DFT results

reaction Ru(dmpd)2* → Ru(dmpd)* + dmpd* on Ru(10-15) precovered with 5.9 CO per nm², 1.69 nm² cell, dmpd: 2,4-dimethylpentadienyl; rev-vdW-DF2 (remark: a lower path may have been missed; DFT didn't follow the whole path); d(Ru–C) at the transition state for the bond being cleaved 2.69 angstrom; TS imaginary mode frequency with a frozen slab (absolute value) 33 cm-1; net Bader charge of the adsorbate at the transition state -0.05 e; zero-point energy contribution to the forward activation barrier 0.03 eV